Calculated properties

We ran GGA-PBEsol on Pb3ZnTe4 [P-43m] (remark: doubtful: the cell and its end members may not have kept one structure) and found that its alloy formation enthalpy from the F-43m parent compounds ZnTe and PbTe is 46.61 meV atom⁻¹.